First-principles data

PBE+U run on orthorhombic Tl5MnF9 (space group No. 26) finished: highest spin moment of any atom = 3.000 Bohr magnetons
r2SCAN+D3(BJ) run on triclinic ordered ZnSi0.25Ge0.75N2 (space group No. 1), uniaxial strain ∥ [010]: -2.4% finished: average electron effective mass = 0.24 m_0
GGA-PBEsol run on trigonal Ge2SbAuTe5 (space group No. 156), under biaxial strain of +1% in the (0001) plane finished: DOS near E_F (about ±0.2 eV) = 0.606 states/eV per atom
GGA-PBE run on Ruddlesden–Popper Li2SrNb2O7 (space group No. 139), uniaxial strain ∥ [001]: +1.5% finished: direction-averaged hole mass m_h (harmonic mean) = 1.775 m_0, strain energy = 0.481 meV/atom, uniaxial normal stress (compression negative) = 1.151 GPa
DFT-LDA run on β-SnSe (space group No. 63), under biaxial strain of +1.5% in the (010) plane finished: strain energy = 4.724 meV/atom, average in-plane stress (tensile positive) = 1.971 GPa
SevenNet-l3i5 (machine-learned potential) run on tetragonal SrTiO3 (space group No. 99) finished: ΔE relative to R3m = 0.20 meV/atom
revPBE run on hexagonal ZrSe (space group No. 194) finished: V/N = 20 Å³ per atom
GGA-PBEsol run on CaFeH3 (space group Pm-3m) (remark: without LO-TO splitting) finished: highest-frequency Γ mode without LO–TO splitting = 1454 cm⁻¹
PET-MAD-S 1.6 (machine-learned potential) run on K5NaSe3 (space group P-62m) finished: V/N = 35 Å³ per atom
GGA-PBEsol run on AlTaSe2Te2, 2D sheet, uniaxial Δa/a_0 = +1.5%, with a the shortest lattice vector finished: DOS near E_F (about ±0.2 eV) = 0.303 states/eV per atom, uniaxial stress (tension positive) = 0.555 N/m
EAM (force field) run on orthorhombic WMo6 (space group No. 69), under biaxial strain of +1.5% in the (001) plane finished: V/N = 16 Å³ per atom
GGA-PBEsol run on orthorhombic ordered In0.5Al0.5 (space group No. 65) finished: E_f = 0.2 eV atom⁻¹